When Pb2 S1 Se1 (C2/m) (ε<sub>biax</sub> = -3% in the (001) plane) is calculated with PBEsol, the softest optical mode frequency at q = 0 (negative if unstable) is 43.14 cm⁻¹.
When Cd1 Mg2 O4 Zn1 (Pmmm) is calculated with PBEsol, the softest optical mode frequency at q = 0 (negative if unstable) is 120.2 cm⁻¹.
We ran r2SCAN+rVV10 on Br1 Cl1 Ge1 (Pnma) (same cell size and shape as GeClI) and found that its softest optical mode frequency at q = 0 (negative if unstable) is 21.60 cm⁻¹.
When Ba1 Pd1 Zn2 (R3m) is calculated with PBEsol, the softest optical mode frequency at q = 0 (negative if unstable) is 48.96 cm⁻¹, the phonon contribution to the basal-plane electrical resistivity at 300 K is 23.61 μΩ·cm, the phonon-limited resistivity along the c axis at 300 K is 59.17 μΩ·cm, the λ is 0.612 and the electronic mean free path ℓ at 300 K is 4.907 nm.
When AuMgBi (P3m1) is calculated with r2SCAN, the softest optical mode frequency at q = 0 (negative if unstable) is 50.97 cm⁻¹.
When Ge1 Mn2 Rh1 (P4/mmm) is calculated with HSE06, the softest optical mode frequency at q = 0 (negative if unstable) is 122.5 cm⁻¹.
We ran optB88-vdW on L21 HfPd<sub>2</sub>In and found that its softest optical mode frequency at q = 0 (negative if unstable) is 97.99 cm⁻¹.
We ran r2SCAN on Cu2CdSnS2Se2 (C2) (+1.5% biaxial strain in the (001) plane) and found that its softest optical mode frequency at q = 0 (negative if unstable) is 54.66 cm⁻¹.
We ran PBEsol on Be2 Mg2 Se1 Te3 (P-4m2) (same cell size and shape as Be<sub>2</sub>Mg<sub>2</sub>STe<sub>3</sub>) and found that its softest optical mode frequency at q = 0 (negative if unstable) is 22.12 cm⁻¹.
When N2 Si1 Sr1 (Cmce) is calculated with MACE-MPA-0 (machine-learned potential), the softest optical mode frequency at q = 0 (negative if unstable) is 84.08 cm⁻¹.
When Bi1 In4 P3 (Amm2) is calculated with r2SCAN, the softest optical mode frequency at q = 0 (negative if unstable) is 23.63 cm⁻¹.
We ran MACE-MPA-0 (machine-learned potential) on Ag1 Pd1 Zr1 (P4/nmm) and found that its softest optical mode frequency at q = 0 (negative if unstable) is 69.79 cm⁻¹.
We ran PBEsol on InGa4AlSb6 (P3m1) and found that its softest optical mode frequency at q = 0 (negative if unstable) is 26.60 cm⁻¹.
When B19 VPt is calculated with r2SCAN, the softest optical mode frequency at q = 0 (negative if unstable) is 77.97 cm⁻¹.
We ran r2SCAN on Mg1 O3 Sb1 (R-3) and found that its softest optical mode frequency at q = 0 (negative if unstable) is 113.6 cm⁻¹, its mean clamped-ion dielectric constant is 4.777, its static refractive index n(0) averaged over directions is 2.186 and its birefringence (n<sub>e</sub> − n<sub>o</sub>) is -0.070.
When Au3 Cu5 (Cmmm) (at p = 9 GPa) is calculated with PET-MAD-S 1.6 (machine-learned potential), the softest optical mode frequency at q = 0 (negative if unstable) is 66.97 cm⁻¹.
We ran PBEsol on Ca1 P1 Zn1 (C2/m) ([010] axis strained uniaxially by +1%) and found that its softest optical mode frequency at q = 0 (negative if unstable) is 124.3 cm⁻¹.
When C5 Si3 Ti1 W1 (P3m1) ([11-20] axis strained by -2.4%, remaining dimensions unchanged) is calculated with r2SCAN, the softest optical mode frequency at q = 0 (negative if unstable) is 72.78 cm⁻¹.
We ran PET-OMat-S (machine-learned potential) on Cs1 S2 V1 (C2/c) and found that its softest optical mode frequency at q = 0 (negative if unstable) is 37.38 cm⁻¹.
We ran PBEsol on wurtzite CdO (ε<sub>biax</sub> = +1.5% in the (10-10) plane) and found that its softest optical mode frequency at q = 0 (negative if unstable) is 53.21 cm⁻¹.
When P3 Sn1 (Pmm2) is calculated with LDA, the softest optical mode frequency at q = 0 (negative if unstable) is -235.9 cm⁻¹.
When Y5B (R-3m) is calculated with HSE06, the softest optical mode frequency at q = 0 (negative if unstable) is -212.0 cm⁻¹.
We ran PBEsol on Nb1 Ta6 (R-3) and found that its softest optical mode frequency at q = 0 (negative if unstable) is 85.42 cm⁻¹.
When Ga2 Sc1 Y1 (Amm2) is calculated with SevenNet-0 (machine-learned potential), the softest optical mode frequency at q = 0 (negative if unstable) is 87.19 cm⁻¹.